DFT results

monoclinic hafnium oxide in P21/c, barium–tantalum complex (Ba_Hf–Ta_Hf), net spin 0 μB at charge -1 and 1 μB at charge -2
functional: HSE06
remark: such barriers missed their lab check, and real ones can be far lower
classical barrier for electron capture at charge state -1 (configuration-coordinate diagram): 0.01 eV
ΔEb for e⁻ capture (Marcus), initial charge state -1: 0.01 eV